First-principles data

Crystal, Space group, System, Method, Remark, Result
Ag2SeBr6, Fm-3m, -, PET-OMAD-S (machine-learned potential), -, lowest Γ-point phonon frequency excluding acoustic modes (imaginary reported as negative) -88.21 1/cm
delafossite CuRhO2, -, -, GGA-PBEsol, -, electron effective mass 0.52 m0
TiWO5, I4mm, at 5 GPa, HSE, -, calculated bandgap 2.0 eV
Sn3Ge8C, Pm, -, GFN1-xTB (tight binding), without LO-TO splitting, top zone-centre optical mode 653 1/cm
Zn4Se3Te, P3m1, -, SevenNet-0 (machine-learned potential), -, bulk modulus B 52 GPa
PbTiO3, P4mm, "+3.6% biaxial strain in the (001) plane, other dimensions held", vdW-DF-C09, -, lowest Γ-point phonon frequency excluding acoustic modes (imaginary reported as negative) -158.3 1/cm
Ge3C, P63mc, -, GFN1-xTB (tight binding), -, lowest Γ-point phonon frequency excluding acoustic modes (imaginary reported as negative) 44.78 1/cm
Ta2MoSi6, I4/mmm, -, r²SCAN, -, volumetric mass density 8.178 g cm⁻³; mean nearest-neighbor separation 2.634 angstrom; unit cell dimension a 3.246 angstrom; unit-cell parameter c 24.14 angstrom; average of the 10 shortest interatomic distances from the Ta site 2.679 angstrom